Simulation summary

crystal & symmetry & method & calculated band gap [eV] \\
\hline
Cd$_{14}$GeTe$_{16}$ & No. 1 & DFT-HSE06 & 1.2 \\